Calculated properties

r2SCAN+rVV10//rev-vdW-DF2 predicts that BH3* → BH2* + H* on Mo(110) already carrying 7.1 × 10¹⁴ F adatoms/cm² (supercell area of 1.12 nm²) (remark: not checked against measurements; the layer rearranges into a higher form than its reference, and a lower one may exist) has a surface reaction energy ΔE, each adsorbate in its own cell of -0.35 eV.